bare Cu2O(111), surface Cu atom (bonded to O, and to N of the adsorbate; 0.5 Å below the adsorbate-free surface's top heavy atom) beside intact adsorbed pyridine, coverage 0.81 per nm² by r2SCAN+rVV10 (remark: another termination may be more stable; the surface is metastable, as it has a lower form; includes a rearrangement of the slab) -> interatomic distance between bonded Cu and O atoms 1.84 Å, Cu–N bond length to the adsorbate 1.88 Å